decomposition of adsorbed Ir(CH₂CH)(C₂H₄) to adsorbed Ir(C₂H₄) and adsorbed CH₂CH on the Ir(100) surface by rev-vdW-DF2 → r(Ir···C) of the scissile bond in the transition structure 2.53 Å, ν‡ (magnitude of the imaginary frequency, fixed slab) 170 1/cm, net Bader charge of the adsorbate at the transition state -0.20 e, zero-point energy correction to the forward activation energy -0.06 eV